Computed values

compound	space group	theory	mass density [g/cm^3]	energy relative to competing phases [meV atom⁻¹]	cohesive energy [eV atom⁻¹]
Sr3NiRu2O9	C2/c	DFT-r2SCAN	5.92	17	5.28